CaCo₃ZnAl (P2/m, #10) by r2SCAN+rVV10 => electronic DOS in a window of about ±0.2 eV centered on the Fermi energy 0.652 states/eV per atom, spin polarization near EF -28.09 %, maximum atom-resolved spin moment 1.704 Bohr magnetons
LaMo₂Ga₂C (P4/mmm, #123) by hybrid DFT (HSE06) => B0 157 GPa
In₂PAs (P3m1, #156), -2.4% (0001) biaxial strain by GFN1-xTB (tight binding) => E(ε) − E(0) 10.65 meV/atom, avg. in-plane stress (+ = tension) -2.617 GPa
NaGaS₂ (I4̄2d, #122) by r2SCAN0+SOC => calculated smallest valence-to-conduction band gap at the same k-point 4.818 eV
Ta₃Ga (Pmmn, #59) by LDA (VWN) => electronic DOS in a window of about ±0.2 eV centered on the Fermi energy 0.821 states/eV per atom
Ba₂CaSiO₅ (P4̄2m, #111) by hybrid DFT (HSE06) => calculated Eg 4.21 eV
Mg₃YCu₄ (P4/mmm, #123) by DFT-PBEsol => second-order elastic constant C33 104.2 GPa, second-order elastic constant C44 37.47 GPa, ν (Hill average) 0.317, polycrystalline longitudinal sound velocity 4.744 km/s, transverse acoustic velocity vT in polycrystalline form 2.454 km/s, elastic Debye temperature θD 320.8 K
FeCu₄S₄ (I4̄2m, #121) by DFT (r2SCAN) => unit cell dimension a 5.334 Å, c-axis lattice parameter 10.53 Å, volumetric mass density 4.860 g cm⁻³, mean nearest-neighbour distance 2.290 Å, minimum distance from S to its nearest neighbors 2.283 Å, distance from sulfur to the furthest atom in its first coordination sphere 2.303 Å
MgSbSeSI (C2/m, #12) by vdW-DF => enthalpy of formation -0.93 eV per atom
Ba2LaTaO6 (R-3), +1.2% biaxial strain in the (10-10) plane by r2SCAN+SOC => calculated Eg 4.06 eV
ZrMoSi6 (P4/mmm), on the lattice of ZrMoAl6 by DFT (r2SCAN) => magnetic moment per atom 0.07 μ_B/atom
MgZn₄S₃Se₂ (R3m, #160), [11̄00] axis strained uniaxially by +3.6% by DFT (r2SCAN) => lowest q = 0 optical phonon frequency ν_opt (minus sign if imaginary) 39.79 1/cm